reaction Ni(Me-amd)2* → Ni(Me-amd)* + Me-amd* on Al/Ni-terminated NiAl(110) precovered with 12.2 Al per nm², 1.64 nm² cell, Me-amd: N,N'-dimethylacetamidinate | r2SCAN+rVV10//rev-vdW-DF2 (remark: the same calculation in rev-vdW-DF2 missed its lab check on clean surfaces' barriers; the surface itself rearranges; an adsorbed state may be short-lived; the barrier may be far too high, as the top wasn't joined to the reactant; no saddle, as the path falls straight to the products; further bonds break past the saddle) | forward barrier on the proposed reaction coordinate, measured from the adsorbed reactant 0.45 eV
amorphous In-Zn oxide (In:Zn = 2:1), In atom (bonded to 6 O; 3.34 Å from the defect) at interstitial H (charge -1; as H on metal; nearest metals In at 1.7 Å, Zn at 1.8 Å, In at 2.1 Å, In at 3.3 Å and In at 3.4 Å) | r²SCAN (remark: not checked against measurements; a learned potential made the glass; usually not the lowest form at this charge; without the cell's charged background, about 0.2 eV higher per unit of positive charge; with the core hole its sign may differ) | initial-state contribution to the In 1s binding energy shift from the average over In atoms in the defect-free film 0.20 eV | initial-state chemical shift of the In 1s XPS binding energy from the same atom's defect-free value -0.15 eV
InGaZnO4 (IGZO) in No. 10, Li_Zn–Hf_In, Ga and Zn ordered in rows, charge +1, spin 1/2, on the In site with 6 O at a mean 2.19 Å, about C1 symmetry, nucleus: Ga with 5 O at 1.86 to 2.11 Å, 1.97 Å from the atom with the most spin, the higher in isotropic coupling's size of 2 such | PBEsol on HSE06 geometries (remark: the isotropic part lacks core polarization) | A_iso(⁶⁹Ga) -49.5 MHz | axial hyperfine coupling constant b of ⁶⁹Ga (with A∥ = a + 2b) -0.71 MHz
sandwich of m-phase HfO2(010) between molybdenum (110) slabs (oxygen content raised by 5.6 atoms per nm²), O atom (bonded to 4 Hf at 2.15 to 2.33 Å; 2.4 Å from the defect's centre; 4.1 Å into the monoclinic HfO2(010) from the electrode's outer plane) at H on O's site (1.8 Å into the monoclinic HfO2(010) from the electrode's outer plane) in a stack | r2SCAN ΔSCF (remark: atoms' shifts narrowly missed their lab check; one small model of the interface; the oxide's binding energies are probably too high) | O 1s CEBE (zero at EF, scale calibrated to one measured line) 531.36 eV
free-standing (010) slab of polar orthorhombic (Pca21) HfO2 with 6 cation layers, polarization along c, 2×1 supercell of 53 Å², unpassivated, 2 Al on Hf sites plus 1 V_O, dopants in the central layers | r2SCAN+rVV10 (remark: not checked against measurements; the doped film is only metastable; its sign can depend on which middle layer the dopants took) | vacuum-level step of the doped film minus that of the undoped film (each as the originally higher-level face minus the other) 0.25 eV
clean GaP(110) surface, reaction Zn (adatom) + Ga (top layer) → Zn (top layer) + Ga (adatom) (an adatom's exchange into the top layer), slab model with a 1.25 nm² lateral cell | RPBE//r2SCAN+rVV10 (remark: not checked against measurements) | energy change of the reaction -0.05 eV
amorphous Ru37Ta37N26 with one added Zn atom, largest-void insertion with ionic relaxation, mean of the per-site values | r²SCAN (remark: not checked against measurements; a learned potential made the glass) | E_sol (ref. bulk Zn) 1.17 eV
MgF2(110), ligand transfer F* + SnCl4 → Cl* + SnFCl3, which hands Cl to a top Mg atom (originally bonded to 5 F), 1.58 nm² cell | r2SCAN+rVV10 (remark: not checked against measurements) | ΔE_ads before reaction (negative if bound) -1.40 eV | final-state energy before desorption, relative to the separated reactants -1.02 eV | reaction energy ΔE = E(separated products) − E(separated reactants), lowest-energy surface structure found 1.18 eV
ordered In0.5Al0.5P in No. 115, B_Al center | r²SCAN | Bader charge on B for defect charge state q = 0 0.56 e
gas-phase abstraction NbH3Cp2 + Cl → NbH2Cp2 + HCl | PW6B95-D3(BJ)//ωB97X-D3(BJ) (remark: the same calculation in ωB97M-V missed its lab check on transition metals' reaction enthalpies) | heat of reaction ΔH at 298 K -175.3 kJ/mol
planar-constrained hexagonal h-AlN with 4.17% of the cations replaced by Be and 4.17% by Zr, fully relaxed Al44Be2Zr2N48 supercell, one special quasi-random structure | LDA (remark: not checked against measurements) | ΔE vs. wurtzite (B4) 164.1 meV per formula unit
SnSiSeTe in SnS-type monolayer form, Si and Te up, Sn and Se down, nonpolar reference, at the polar phase's lattice | r2SCAN+rVV10 (remark: not checked against measurements; the gap closes away from the polar form, so it's sensitive to the k-mesh) | E − E_polar 150.01 meV per 4-atom cell
2H-aluminum nitride, Li_Al–Ga_Al, charge -1, spin 1/2, about Cs symmetry, nucleus: Li with 4 N at 1.95 to 2.36 Å, part of the defect, 2.36 Å from the atom with the most spin | PBEsol on HSE06 geometries | contact hyperfine coupling to the lithium-7 nucleus 0.96 MHz | anisotropic ⁷Li hyperfine constant b (A∥ = a + 2b) 1.70 MHz | e²qQ/h for ⁷Li -0.35 MHz | Voronoi spin population of the atom 0.019 electrons
zincite (zinc oxide), V_O–Cu_Zn, spin-polarized, total moment 1 μB at charge state +2 and 0 μB at charge state +1 | r²SCAN | generalized coordinate change ΔQ, charge states +2/+1 2.45 amu^½ Å | max. atomic displacement, +2/+1 0.22 Å
otherwise clean GaAs(111)A-2×2, reaction C2H5* + H* → C2H6(g) (recombinative desorption) at two bonded surface atoms (Ga-C2H5 and As-H), 1.66 nm² cell | RPBE//r2SCAN+rVV10 (remark: r2SCAN+rVV10 missed its lab check on barriers; a higher saddle may lie on the way) | energy barrier 1.40 eV | reverse barrier from the adsorbed products 2.28 eV
a shorted capacitor of polar (Pca21) Hf0.5Zr0.5O2 (001) between Ti-ended TiN(111) electrodes, 8 cation planes thick, ordered alloy, rock-salt TiN strained to fit the film, abrupt single-domain model, polarization counted from cubic fluorite, with La in place of all the outermost cations and 1/2 O removed for each outermost cation at its top interface | spin-polarized r2SCAN+rVV10 on geometries relaxed without spin (remark: not checked against measurements) | net energy change on reversing the polarization from down to up -0.30 J m-2
Mg5 cluster adsorbed on the clean (-111) surface of monoclinic HfO2, lowest-energy structure found, unreacted with the surface | rev-vdW-DF2 (remark: the same calculation in r2SCAN+rVV10 missed its lab check; a cluster changed between flat and heaped in this method) | E/atom above the bulk metal 0.38 eV | cohesive energy per atom of the adsorbed cluster, including its bonding to the surface, vs. free atoms (positive = bound) 0.99 eV | E_3 + E_2 − EN (adsorbed clusters, N the total number of atoms) 0.74 eV
amorphous In-Ga oxide (In:Ga = 1:2), O atom (neighbours Ga at 1.86 Å (which has 5 O), Ga at 1.93 Å (5 O), In at 2.44 Å (6 O); 2.87 Å from the defect) at an O vacancy (charge +2; the missing O was bonded to 1 In and 2 Ga; nearest metals Ga at 2.1 Å, Ga at 2.4 Å, Ga at 2.8 Å, In at 3.2 Å and Ga at 3.4 Å) | LAK on r2SCAN geometries (remark: such values missed their lab check; a learned potential made the glass; includes a lasting rearrangement of the glass) | ¹⁷O quadrupole coupling C_Q (eQV_zz/h) 5.06 MHz | quadrupole asymmetry parameter η 0.41
reaction AlH(CH3)2* → AlH(CH3)* + CH3* on Al-terminated RuAl(100) whose surface already holds 1.9 PF3 per nm², slab area 1.07 × 10⁻¹⁴ cm² per cell | r2SCAN+rVV10//rev-vdW-DF2 (remark: the same calculation in rev-vdW-DF2 missed its lab check on clean surfaces' barriers) | reverse Ea relative to isolated adsorbed products 0.27 eV | ETS − E(gas-phase reactant) -1.49 eV | transition-state energy relative to that on the clean surface, both referenced to the gas phase -0.07 eV
orthorhombic antipolar Hf0.75Zr0.25O2 (space group No. 61, Pbca) containing aluminum on 6.25% of its cation sites and charge-balancing oxygen vacancies on 1.56% of its O sites, fully relaxed Hf23Zr7Al2O63 supercell, one special quasi-random structure | LDA (remark: not checked against measurements) | energy difference from the polar Pca2_1 phase, E − E(Pca2_1) -4.5 meV per formula unit
Si2H6* + Cl* → SiH3SiH2* + HCl* over Si/Ti-terminated C54-TiSi2(131), axes labelled so that a < b < c | rev-vdW-DF2 (remark: this method missed its lab check; only an estimate, as no saddle converged; a reactant or product has no intact minimum) | energy barrier measured from the isolated adsorbed reactants 2.19 eV
amorphous In-Ga oxide (In:Ga = 1:5), O atom (bonded to 1 In and 2 Ga; 3.15 Å from the defect) at an O vacancy holding one H (charge +1; as H on metal; the missing O was bonded to 1 In and 2 Ga; nearest metals Ga at 1.9 Å, Ga at 2.1 Å, In at 2.2 Å, Ga at 3.6 Å and Ga at 3.6 Å) | HSE06 on r2SCAN geometries (remark: such values missed their lab check; a learned potential made the glass; the sign means little, as η is near 1) | ¹⁷O quadrupole coupling C_Q (eQV_zz/h) 5.68 MHz
Al(111) clean surface, reaction SiHMe3 → SiMe3* + H* (dissociative adsorption), slab model with a 1.10 nm² lateral cell | transition-state theory on RPBE//r2SCAN+rVV10 (remark: r2SCAN+rVV10 missed its lab check on barriers) | base-10 logarithm of the per-site rate (s⁻¹, per free site) of barrier crossing from the gas at 1 Torr and 100 °C -14.1 | base-10 logarithm of the per-site rate (s⁻¹, per free site) of barrier crossing from the gas at 1 Torr and 200 °C -10.8 | base-10 logarithm of the per-site rate (s⁻¹, per free site) of barrier crossing from the gas at 1 Torr and 300 °C -8.6 | base-10 logarithm of the per-site rate (s⁻¹, per free site) of barrier crossing from the gas at 1 Torr and 400 °C -7.1
Al(hfac)(CH3)2* → Al(CH3)2* + hfac* on Cu(111), hfac: hexafluoroacetylacetonate | harmonic transition-state theory on RPBE//rev-vdW-DF2 (remark: only an estimate, as no saddle converged) | log10 of the reverse reaction rate per site in s⁻¹ at unit coverages and 300 °C 0.2 | log10 of the reactive sticking coefficient at 300 °C -35.1
amorphous multicomponent oxide with In, Ga and Zn cations in a mole ratio of 2:3:1, O atom (bonded to 2 Ga and 2 Zn at 1.84 to 2.34 Å), sample 3, generated by quenching, no defect introduced | HSE06 on r2SCAN geometries (remark: such values missed their lab check; a learned potential made the glass) | ¹⁷O quadrupole coupling C_Q (eQV_zz/h) -3.44 MHz
sublimation Zn4(C5H9O2)4(Et)4(s) → Zn4(C5H9O2)4(Et)4(g) (C5H9O2 has SMILES [O-]CC1CCCO1), crystal of discrete molecules packed in I41/a, 2 f.u. in the primitive cell | rev-vdW-DF2 (remark: this method missed its lab check on differences between like compounds; probably too high, as the crystal has no thermal expansion or disorder) | entropy of sublimation at 298 K and 1 bar 288 J/(mol K)
Ta–O bond cleavage in TaO(OH)2-OTaO(OH)2 (Ta2O5 cluster model) by acetic acid in aqueous solution, explicit solvation by 3 extra H2O, etchant conc. 1 M, alternate mechanism to the lowest found, via initial addition of the new ligand to the metal | r2SCAN-D4/SMD//B3LYP-D4 (remark: this method missed its lab check; the metal has fewer neighbors than in many solids, so may react far more easily than its film; the metal may hold too few waters; ωB97M-V's barriers on metals are below measured ones; forms with a further bridge, which can be much lower, were left out) | activation free energy at 25 °C (largest rise from the reactants or any earlier minimum) 52.3 kJ/mol
6-atom W cluster on CH3-covered Si(111) with full coverage of one CH3 on each top-layer Si atom, lowest-energy structure found, unreacted with the surface | r2SCAN+rVV10 (remark: this method missed its lab check; the intact adatom is only metastable; rests on an intact structure that is metastable against reacting with the surface) | energy per atom to break the cluster up completely into isolated adatoms on the surface 4.18 eV | detachment energy of one atom to an isolated adatom 5.86 eV
gaseous Ni(tmeda)(OOH)Cl, tmeda: tetramethylethylenediamine | PW6B95-D3(BJ)//ωB97X-D3(BJ) | ΔE(triplet → singlet) 31.6 kJ/mol
Cu at the Σ5 (001) twist grain boundary in bcc Mo, substituting for Mo, 2.01 solute atoms per nm² | r²SCAN | minimum Cu–Mo separation 2.53 Å | q_Bader(Cu solute) -0.57 e | grain boundary expansion relative to the clean boundary, measured along the boundary normal -0.06 Å
the aqueous reaction SiHF(SiH3)2 + NH2OH → SiHF(ONH2)(SiH3) + SiH4, undissociated molecules at 1 mol/L in pure water, no explicit solvent | r2SCAN-D4/SMD//B3LYP-D4 (remark: checked against only a few measurements) | ΔrG(25 °C) -94.7 kJ/mol
dissociation of Mo(NH2)(PF3)* into Mo(NH2)* and PF3* on Mo/N-terminated β-Mo2N(001) | r2SCAN+rVV10//rev-vdW-DF2 (remark: this method puts whole depositions too far uphill) | reaction energy at infinite separation of the adsorbed species 0.38 eV